Calculated properties

Within DFT-PBE, InScAl2O6 (P21/c) (remark: without LO-TO splitting) is found to have a highest-frequency Γ mode without LO–TO splitting of 769 cm^-1.

hexagonal B₂NP (P-6m2, hexagonal) was studied in GFN1-xTB (tight binding) (remark: doubtful: it relaxed to a cell whose proportions differ from the given one's by over 8%; without LO-TO splitting), where its highest-frequency Γ mode without LO–TO splitting equals 1359 cm^-1.